Simulation summary

At the r²SCAN on PBEsol geometries level, Si randomly substituted for Zr in ZrN [Fm-3m, no. 225] (6% of Zr sites, equivalent to 2.9 per 100 total lattice sites) shows a density of states at the Fermi level of 0.31 states/(eV atom).
According to DFT-PBEsol, vacancies created by randomly removing Si atoms in Ru2Si [Pnma, no. 62] (19% of Si sites, equivalent to 6.2 per 100 total lattice sites) (remark: many defects may have changed form on relaxing; a cell changed shape, which a film might not allow; not fully relaxed) has a density of states at the Fermi level of 0.89 states/(eV atom).
According to RPBE on rescaled r²SCAN geometries, a suspended (100)-oriented film, 0.77 nm in thickness, of NiSi [Pnma, no. 62] (12 atomic layers thick, terminated on each side by Si 0.87 Å above the next Ni plane before relaxation, ordered top-side F adsorption at 5.4×10¹⁴ atoms/cm²) has a N(E_F) per atom of the conductor of 0.527 states/(eV atom).
At the RPBE on rescaled PBEsol geometries level, a suspended (110)-oriented film, 3.05 nm in thickness, of Pt [Fm-3m, no. 225] (22 monolayers) shows a density of states at the Fermi level of 2.27 states/(eV atom).